Crystal & Space group & System & Method & Remark & Result \\
\hline
CrZnSF$_5$ & P1, no. 1 & O$_{\mathrm{i}}$ (q = 0), supercell of 32 atoms & PBEsol+DMFT & - & maximum PM-phase persistent d-shell moment 2.933 μ_B; largest unscreened (instantaneous) d-shell local moment 3.016 μ_B \\
YSc$_4$InN$_6$ & Pm, no. 6 & Pb$_{\mathrm{Sc}}$ (site 2 of 4), site fraction 1/16 & PET-OMat-S (machine-learned potential) & - & substitution energy 6.48 eV \\
Ag$_4$Zn & C2/m, no. 12 & - & GGA-PBEsol & - & B$_0$ 118 GPa \\
Mg5Au6Ga & C2/m & neutral Mg vacancy (next to 8 Au and 6 Mg), 24-atom cell & HSE03 & doubtful & density of states within about 0.4 eV of the Fermi energy 0.272 states/eV per atom \\